Simulation summary

Formula & System & Method & Remark & E$_{surf}$ [J m⁻²] \\
\hline
fluorite-type PtAl$_{2}$ & (110) slab, thickness t = 12.5 Å & optB86b-vdW & doubtful: it includes the strain energy of another functional's geometry & 1.57 \\